{"compound": "Ti3ReS8", "space_group": "#187", "system": "keeping the Mo3ReS8 lattice", "method": "GGA-PBE", "net magnetic moment μ [Bohr magnetons per atom]": 0.0}
{"compound": "BeTeO4", "space_group": "#82", "method": "LAK", "Voigt–Reuss–Hill shear modulus [GPa]": 18.38, "Hill Young's modulus E_H [GPa]": 44.29, "C11 [GPa]": 57.51, "C12 [GPa]": -8.50, "C13 [GPa]": 21.34}
{"compound": "CdCoSeTe", "space_group": "#8", "system": "keeping the CdMnSeTe lattice", "method": "HSE", "net magnetic moment μ [Bohr magnetons per atom]": 0.0}
{"compound": "Al3GaP4", "space_group": "#8", "method": "GFN1-xTB (tight binding)", "mean atomic volume [Å³/atom]": 22}
{"compound": "ZrMoN2", "space_group": "P-6m2", "system": "at 7.5 GPa", "method": "GGA-PBEsol", "near-Fermi-level density of states (DOS, window half-width ≈ 0.2 eV) [states/eV per atom]": 0.532, "mean Fermi velocity ⟨v_F⟩ [10⁵ m/s]": 2.725}
{"compound": "Pb3WO5BrCl", "space_group": "#63", "system": "biaxial ε_∥ = -2%, (010) plane", "method": "r²SCAN", "hole conductivity effective mass (directional harmonic mean) [mₑ]": 0.778, "E_strain [meV atom⁻¹]": 4.791, "average in-plane stress (tensile positive) [GPa]": -1.986}
{"compound": "Ru5Ni", "space_group": "#187", "method": "r²SCAN", "near-Fermi-level density of states (DOS, window half-width ≈ 0.2 eV) [states/eV per atom]": 0.947}
{"compound": "Pb2ZrTiO6", "space_group": "#99", "method": "PBE0", "calculated E_g (direct) [eV]": 4.103}